Computed values

Calculations on cubic MgLaScCd intermetallic (F4̄3m) with LDA yield a density of electronic states g(E) within roughly 0.2 eV on either side of the Fermi level of 1.176 states/eV per atom and a Fermi velocity averaged over the Fermi surface of 2.653 10⁵ m/s. Calculations on In4AlAs2P3 (Imm2) with r2SCAN (remark: without LO-TO splitting) yield an ω_max(Γ) of 388 cm-1. Calculations on D03 Fe₃Ga with HSE06 (remark: without LO-TO splitting) yield an ω_max(Γ) of 259 cm-1. Calculations on monoclinic SrCaSn₃O₈ (strontium calcium tin oxide) (Cm) with MACE-MPA-0 (machine-learned potential) yield a mean atomic volume of 15 A^3/atom. Calculations on rhombohedral Ga₂Al₂BP₅ (R3m) (+1% biaxial strain in the (10-10) plane) with r2SCAN yield a c-axis lattice parameter of 46.71 Å, a mass density of 3.144 g/cc, an average nearest-neighbour interatomic distance of 2.249 Å, a shortest P nearest-neighbour distance of 1.984 Å, a maximum distance from P to its first-shell neighbors of 2.377 Å and a strain perpendicular to the (101̄0) plane of -0.608 %. Calculations on orthorhombic titanium orthosilicate (Cmmm) (at 15 GPa) with r2SCAN yield a lowest optical phonon frequency at Γ (imaginary shown as negative) of 134.9 cm-1, a mean κ_lat (T = 300 K) of 42.01 W/m·K and a κ_l,avg (300 K, no isotope scattering) of 42.56 W/m·K. With r2SCAN, we obtain for InAl2P2As (Imm2) a mean atomic volume of 23 A^3/atom. With LDA, we obtain for monoclinic ordered Cs₀.₂₅Rb₀.₇₅O (C2) (remark: doubtful) a direction-averaged hole mass m_h (harmonic mean) of 4.239 m₀.